DFT results

I4mm BaSrTi₂O₆(100) [perovskite (110)]/Fd3̄m MgAl₂O₄(110)
functional: r2SCAN+rVV10
interface dipole potential: -0.46 eV

Se₂Sn (#122)
functional: r2SCAN+rVV10
root-mean-square displacement of tin along the c axis at 298 K: 0.117 Å
square root of the mean-square displacement (MSD) of Sn along an axis normal to c at 298 K: 0.128 Å
root-mean-square displacement of selenium along the c axis at 298 K: 0.154 Å
square root of the mean-square displacement (MSD) of Se along an axis normal to c at 298 K: 0.142 Å

AuNi₂Pd₆ (#12)
functional: r2SCAN
average Ni Bader charge: 0.38 e
average Pd Bader charge: -0.09 e
average Au Bader charge: -0.19 e

amorphous Al–Si–Ge–La–O (16.5 at.% Al, 9.2 at.% Si, 7 at.% Ge, 4 at.% La and 63.2 at.% O)
functional: r2SCAN+U with HSE06's shift
remark: a learned potential made the glass
calculated optical gap E_opt from Tauc extrapolation: 5.669 eV
refractive index (633 nm): 1.683

CuNaS₂ (#58)
functional: r2SCAN shifted to the HSE06 gap
refractive index at a wavelength of 589 nm: 5.20

Cl₂I₂Tc (#71)
functional: r2SCAN + spin-orbit coupling
MAE density: 0.29 MJ/m³
magnetic anisotropy energy (MAE): 0.25 meV per magnetic atom

FeGaNiV (#119)
functional: r2SCAN + spin-orbit coupling
iron orbital moment m_orb for S ∥ c: 0.027 μ_B
Fe orbital moment for magnetization along the a axis: 0.029 μ_B

AuY₂Zn (#6), gold-197 Mössbauer spectra
functional: r2SCAN
ΔEQ(Au): 3.06 mm/s
electric field gradient Vzz at Au: 28.8 ×10²¹ V/m²
asymmetry parameter of the electric field gradient at Au: 0.05

Al₃Cu₂IrY₃ (#189), iridium-193 Mössbauer spectra
functional: r2SCAN
ΔEQ(Ir): -2.53 mm/s
electric field gradient Vzz at Ir: -16.4 ×10²¹ V/m²
asymmetry parameter of the electric field gradient at Ir: 0.00

AuLa₂RhZn (#11), gold-197 Mössbauer spectra
functional: r2SCAN
ΔEQ(Au): -2.09 mm/s
electric field gradient Vzz at Au: -17.2 ×10²¹ V/m²
asymmetry parameter of the electric field gradient at Au: 0.96

CaIrBi2 (P4/nmm), 193Ir Mössbauer spectrum
functional: r2SCAN+rVV10
ΔEQ(Ir): -0.98 mm/s
electric field gradient Vzz at Ir: -6.34 ×10²¹ V/m²
asymmetry parameter of the electric field gradient at Ir: 0.00

HfMn₂S₄ (#91), neutral missing Hf atom, Hf-rich
functional: r2SCAN
remark: ends as Mn on Hf's site, 4.5 Å from a vacancy of Mn
E_f: 6.10 eV

Sr2GaNbO6 (I4/m), Fe on Nb's site, in the growth that favours it most
functional: r2SCAN with HSE06 band edges
remark: further charges may be stable
formation energy at the VBM for charge state +3: 0.03 eV
formation energy at the VBM for charge state +2: -0.14 eV
formation energy at the VBM for charge state +1: -0.12 eV
formation energy at the VBM for charge state 0: 0.73 eV
formation energy at the VBM for charge state -1: 2.86 eV
formation energy at the VBM for charge state -2: 5.07 eV

NASICON-type O₁₂P₃RbSn₂, Rb interstitial, in the growth that favours it most
functional: r2SCAN with HSE06 band edges
formation energy at the VBM for charge state +1: -1.19 eV

Y2CSb (P63/mmc)
functional: r2SCAN
visible light transmittance of a 10 nm film: 32 %

Cr5Se6S2 (P-3m1)
functional: r2SCAN + spin-orbit coupling
selenium orbital moment m_orb for S ∥ c: 0.012 μ_B
Se orbital moment for magnetization along the a axis: 0.008 μ_B

Br₆CrIn₂Sn (#2)
functional: r2SCAN+U+rVV10
fully spin-polarised energy range at the top of the valence band: 0.32 eV
CBM offset between the two spin channels: 1.00 eV

Cs₂MnSe₂ (#72)
functional: r2SCAN + spin-orbit coupling
Mn orbital moment for magnetization along the a axis: 0.016 μ_B
Mn orbital moment for magnetization along the b axis: 0.015 μ_B

SrIr2In5 (Immm)
functional: r2SCAN
absolute value of the nuclear quadrupole coupling constant of iridium: 191 MHz
highest-frequency Ir NQR line: 107 MHz

IrRuV (#63)
functional: r2SCAN
asymmetry parameter of the electric field gradient at Ru: 0.26

Ga₂MnS₂Se₂ (#1)
functional: r2SCAN
Mn RMS displacement per axis at 0 K: 0.051 Å
Ga RMS displacement per axis at 0 K: 0.045 Å
Se RMS displacement per axis at 0 K: 0.044 Å
S RMS displacement per axis at 0 K: 0.053 Å

H-BLaO₃ (#11), substitutional Tm on the La site, in the growth that favours it most
functional: r2SCAN with HSE06 band edges
remark: further charges may be stable
formation energy at the VBM for charge state +1: -0.15 eV
formation energy at the VBM for charge state 0: 0.72 eV

B₃KO₆Zn (#2), at 300 K
functional: r2SCAN
percentage of the inverse lifetime of heat-carrying phonons due to four-phonon collisions: 7
tunnelling contribution as a percentage of thermal conductivity: 12

Cl₃CrFTl₂ (#65)
functional: r2SCAN+U+rVV10
average Tl Bader charge: 0.75 e
average Cr Bader charge: 1.50 e
average Cl Bader charge: -0.74 e
average F Bader charge: -0.80 e